First-principles data

Q: What does r2SCAN meta-GGA give for an O atom (bonded to 2 In, 1 Ga and 1 Zn; 2.82 Å from the defect) at an O vacancy (charge 0; the missing O was bonded to 1 In and 2 Ga; nearest metals Ga at 1.5 Å, Ga at 1.7 Å, In at 2.4 Å, In at 3.2 Å and Ga at 3.6 Å) in non-crystalline InGaZnO₄ formed by cooling at 3 kelvin per picosecond (remark: such values missed their lab check; a learned potential made the glass)?
A: The ¹⁷O quadrupole coupling constant (C_Q) is 1.99 MHz and the asymmetry ηQ of the quadrupole coupling tensor is 0.81.